According to r2SCAN, Gd2Zr2O7 in C2/m, No. 12 has a mean Bader basin volume (Gd) of 15.8 Å³, a mean Bader basin volume (Zr) of 11.9 Å³ and a mean Bader basin volume (O) of 18.5 Å³.
At the r2SCAN level, Sr2YCu4O8 in Cmmm, No. 65 shows an electrons per atom (filled shells, Y 4d) of 1.2, a band centre from the Fermi level (filled shells, Y 4d) of -4.00 eV, an electrons per atom (filled shells, Cu 3d) of 9.2, a band centre from the Fermi level (filled shells, Cu 3d) of -2.97 eV, an electrons per atom (filled shells, O 2p) of 5.1 and a band centre from the Fermi level (filled shells, O 2p) of -3.48 eV.
According to HSE06, AlHTe in P1, No. 1 has a theoretical band gap of 2.3 eV.
According to r2SCAN, CaRu2Al10 in Cmcm, No. 63 has an absorption of a small sphere in water (400 to 700 nm) of 9.6 μm²/μm³ and an absorption of a small sphere in water (700 to 1350 nm) of 4.1 μm²/μm³.
At the r2SCAN level, Ti3Co2Au in P4/mmm, No. 123 shows an elastic constant (C11) of 228 GPa, an elastic constant (C12) of 88.2 GPa, an elastic constant (C13) of 138 GPa, an elastic constant (C33) of 220 GPa, an elastic constant (C44) of 79.4 GPa and an elastic constant (C66) of 63.9 GPa.
At the r2SCAN level, K4Ru2OF10 in I4/mmm, No. 139 shows a field gradient Vzz (Ru) of 9.40 ×10²¹ V/m², a field gradient's asymmetry (Ru) of 0.00, a quadrupole coupling size (Ru) of 105 MHz, a highest NQR line (Ru) of 31.4 MHz, a field gradient Vzz (O) of -0.79 ×10²¹ V/m² and a field gradient's asymmetry (O) of 0.00.
According to r2SCAN, Lu4Hf3O12 in P-1 has an elastic constant (C24) of 4.2 GPa, an elastic constant (C25) of -9.6 GPa, an elastic constant (C26) of 7.6 GPa, an elastic constant (C34) of 21.8 GPa, an elastic constant (C35) of -4.6 GPa and an elastic constant (C36) of -9.5 GPa.
At the r2SCAN level, Sr3Al2O5Cl2 in P212121 shows an energy above hull of 0.0 meV/atom, a cohesive energy of 5.65 eV/atom and a density of 3.71 g/cm³.
At the r2SCAN level, Ba2AgZn3Sn4 in P-4m2, No. 115 shows an interband ε2 (3 eV) of 16 and an interband ε2 (5 eV) of 5.6.
At the r2SCAN+rVV10 shifted to the HSE06 gap level, CsTaS3 in P63mc, No. 186 shows a theoretical onset above band gap of 0.60 eV, an onset of direct absorption at 10 per μm of 2.50 eV, a direct absorption at 589 nm of 6.7 per μm and an efficiency of an ideal solar cell 0.5 μm thick by direct absorption of 16.8 %.
According to r2SCAN+rVV10, CsZnPuTe3 in Cmcm has a hole mass (along c) of 0.22 m_e, a hole mass (along a) of 1.2 m_e and a hole mass (along b) of 2.6 m_e.
According to r2SCAN, La2NiPd3As4 in P-4m2, No. 115 has an electrons per atom (filled shells, La 5d) of 2.1, a band centre from the Fermi level (filled shells, La 5d) of -2.82 eV, an electrons per atom (filled shells, La 4f) of 0.2, a band centre from the Fermi level (filled shells, La 4f) of -1.95 eV, an electrons per atom (filled shells, Ni 3d) of 8.9 and a band centre from the Fermi level (filled shells, Ni 3d) of -1.53 eV.
At the r2SCAN level, VCo2Ni in R-3m, No. 166 shows a quadrupole coupling size (Ni) of 7.38 MHz and a highest NQR line (Ni) of 3.70 MHz.
At the r2SCAN level, HfCrB2 in Amm2, No. 38 shows an interband ε2 (3 eV) of 15 and an interband ε2 (5 eV) of 12.
At the r2SCAN level, La5ZnPb3 in P63/mcm shows a resistivity times mean free path along worst axis of 72.0 ×10⁻¹⁶ Ω m² and a spin polarisation of current of 55 %.
At the r2SCAN level, Y4ScS5 in I4/mmm, No. 139 shows a states at the Fermi level of 0.48 per eV per atom.